Al2VO4 in Imma / DFT-HSE06 / calculated min. direct gap 2.81 eV